Simulation summary

r2SCAN+rVV10 run on ordered Cd0.5Zn0.5O (R3m, #160), (0001) in-plane biaxial strain of +1% finished: calculated direct band gap = 0.317 eV
SCAN run on PbSi3C2Ge2 (P3m1, #156) (remark: doubtful: it includes the strain energy of another functional's geometry) finished: heat of formation = 0.24 eV per atom
r2SCAN run on Sn2C3Si3 (Cm, #8) finished: D(E) averaged from about 0.2 eV below to about 0.2 eV above E_F = 0.100 states/eV per atom
revTPSS run on TiSiC2 (P3m1, #156), lattice parameters set to ZrSiC2 values finished: harmonic mean of the directional hole effective masses = 0.671 m_e